DFT results

## bare TiN(100), ordered monolayer of the phosphonic acid C11H26NO3P (R-PO(OH)2 → RPO3H* + ½ H2, R = 11-aminoundecyl), 3.74 molecules per nm², 1 per cell
rev-vdW-DF2 results
remark: not checked against measurements
reaction energy per molecule (from the uncoated surface and the gas, negative if favourable): -4.00 eV
reaction energy per area (from the uncoated surface and the gas, negative if favourable): -14.9 eV/nm²
work function of the uncoated surface: 3.20 eV